## atomic H adsorbed on Rh(111) precovered with 5.1 H per nm², 1.57 nm² cell
rev-vdW-DF2 results
minimum adsorbate–surface H–Rh distance: 1.84 Å